Calculations on the recoil ejection of HfF3 from the surface of fluorinated monoclinic HfO2(001), with 7.6 bridging F per nm², then modified (O replaced by 2 F: 0.9 per nm²) (kick along the outward normal to the group HfF3 as a whole with ligands that it shared with its neighbours, which has 4 Hf-O and 3 F-Hf bonds to the surface and whose Hf lies 2.30 Å below the highest atom, 1.06 nm² cell at 0 K) with HSE06 on r2SCAN geometries (remark: not checked against measurements) yield a frozen-atom removal energy (to take neutral HfF3 far away with every atom frozen) of 15.79 eV.